crystal	symmetry	case	method	remark	surface energy [J/m2]
Be3GePN5	C2, #5	(201) surface plane	r²SCAN	-	2.5
Th3La5Ge6	P1, #1	(01-1) surface plane	r²SCAN	-	1.1
AlRe4Ta3	I4/mmm, #139	(112) surface plane	r²SCAN	-	3.4
SnInMgAs3	Imm2, #44	(010) surface plane	r²SCAN+rVV10	-	0.8
In3ZnPd2Rh2	Pn-3m, #224	(110) surface plane	r²SCAN+rVV10	-	1.3
manganese disilicide	I4/mmm, #139	(110) surface plane	r²SCAN	-	1.3
Cd3Cs2Te4	Ibam, #72	(010) surface plane	r²SCAN	-	0.3
Mo4BaNa3O12	Im-3, #204	(301) surface plane	r²SCAN	-	1.2
In23MnAs8Se23Br	Cm, #8	(111) surface plane	r²SCAN+rVV10	-	0.6
Cu5S3	P63/mmc	(0001) surface	PBEsol	-	0.1
MgK2Ge	Cmcm, #63	(311) surface plane	r²SCAN	-	0.4
alpha-hafnium nitride bromide	-	(001) surface plane	r²SCAN	-	0.0
HgCu2SiTeS3	Cm, #8	(010) surface plane	r²SCAN	-	0.4
MgZnInIrTeO8	P21	(100) surface	r²SCAN	-	0.5
orthorhombic silicon diselenide	-	(010) surface plane	r²SCAN+rVV10	-	0.1
WTaHf3Si3N	P-31m, #162	(3-1-21) surface plane	PBEsol	-	2.6
Hf16PdMg15N32	I-4m2, #119	(001) surface plane	r²SCAN	-	1.3
Li4BaSrCaSi2N6	C2	(001) surface	r²SCAN	-	0.9
lutetium stannate	Fd-3m, #227	(331) surface plane	r²SCAN+U	may be polar	1.5
Ga4ZnBeIr6	P4mm, #99	(100) surface plane	r²SCAN	-	1.9
Bi3Ca2Sr2K3F20	Amm2, #38	(113) surface plane	r²SCAN	-	0.4
ScVOs2	Fm-3m	(110) surface	r²SCAN	-	2.7
Ac2Pb2O7	Fd-3m, #227	(331) surface plane	r²SCAN+rVV10	may be polar	1.3
RbY2Te3	P63/mmc	(10-10) surface	r²SCAN+rVV10	-	0.5
Mg3In4Se9	C2	(100) surface	r²SCAN+rVV10	-	0.6
NiTaB2	Cmcm, #63	(131) surface plane	r²SCAN	-	2.6
Ni6GeP2	P-62c, #190	(10-12) surface plane, no spin	r²SCAN	-	1.4
KHTe2O6F2	P1, #1	(001) surface plane	r²SCAN+rVV10	may be polar	0.4
Rh7Ta4Hf2Sb6As	P1, #1	(10-1) surface plane	r²SCAN	may be polar	1.8
W24N47Br	P1, #1	(112) surface plane	r²SCAN	perhaps lowered by a distortion	1.3
RhMg4LiF12	I41md, #109	(101) surface plane	r²SCAN	may be polar	0.9
SnAl2Te4	I422, #97	(110) surface plane	r²SCAN+rVV10	perhaps lowered by a distortion	0.2